[DFT (PBEsol)] InGa3Se3S, substitutional Zn on the Ga site (Zn_Ga) (next to 1 In, 1 S and 2 Se) in a sheet, 1 in 12 (remark: doubtful): ionization potential = 5.60 eV
[DFT (PBEsol)] RuCu2O5 in C2/m, neutral antisite Ru on the Cu sublattice (Ru_Cu) (4-fold site), 32-atom cell: density of states within about 0.4 eV of the Fermi level = 0.632 states/eV per atom
[PET-MAD-S 1.6 (machine-learned potential)] ScAu5 in C2/m: formation energy = -0.44 eV/atom
[DFT (PBEsol)] (10-10) Ta2AgAl3 surface in P63/mmc, 4.5 Å film: density of states within about 0.2 eV of the Fermi level = 1.004 states/eV per atom
[WC] HfTaC2 in R-3m, neutral vacancy on the Ta sublattice (V_Ta), 28-atom cell: density of states within about 0.4 eV of the Fermi level = 0.238 states/eV per atom
[DFT (r2SCAN)] cubic gallium monoarsenide, substitutional Na on the Ga site (Na_Ga), 1 in 16 (remark: doubtful: the moment doesn't fit the electron count, so bands are partly filled on this k-mesh): net spin moment of the cell = 0.889 μB, largest spin moment on one atom = 0.070 μB
[r2SCAN+D4] Ba6Au3Sb2As in Immm (remark: doubtful): electron effective mass = 0.18 m_e
[DFT (LDA)] (10-11) Co4Pd surface in P-3m1, 8.8 Å film: work function = 4.74 eV
[hybrid DFT (HSE06)] Ba2ScFeO6 in Fm-3m, neutral vacancy on the Sc sublattice (V_Sc), 40-atom cell, from the pure elements (remark: not the ground state; doubtful: it includes the strain energy of another functional's geometry): formation energy = 13.93 eV
[DFT (LDA)] (001) Ca3Pt4Ga2 surface in C2/m, 16.9 Å film (remark: doubtful): density of states within about 0.2 eV of the Fermi level = 0.436 states/eV per atom
[DFT (PBEsol)] Ta4Cr2C3 in P3m1, Nb substituting for Ta (site 4 of 4), 1 in 16: substitution energy = 0.17 eV
[DFT (r2SCAN)] Mn5Fe2 in C2/c (remark: doubtful: it includes the strain energy of another functional's geometry): formation energy = 0.53 eV/atom